K3Tl3SnO8 (space group R-3m) by r2SCAN -> formation energy -1.32 eV per atom
silica (space group C2/m) by r2SCAN -> formation energy -3.00 eV per atom; vs experiment: SiO2 (low-temperature quartz, P3121): formation enthalpy -911.5 kJ/mol (298 K)
Ho3ONSe2 (space group C2/m) by r2SCAN -> formation energy -2.62 eV per atom
Hf4GaC3 (space group P6_3/mmc) by r2SCAN -> formation energy -0.99 eV per atom